First-principles data

compound  case  functional  remark  quadrupole coupling C_Q of ⁷¹Ga [MHz]
non-crystalline InGaZnO4  Ga atom (bonded to 5 O; 3.59 Å from the defect) at an O vacancy holding one H (charge +1; as H on metal; the missing O was bonded to 3 In and 1 Zn; nearest metals In at 2.1 Å, In at 2.3 Å, In at 2.4 Å, Zn at 2.4 Å and Zn at 3.0 Å)  LAK on r2SCAN geometries  such values missed their lab check; a learned potential made the glass  -19.5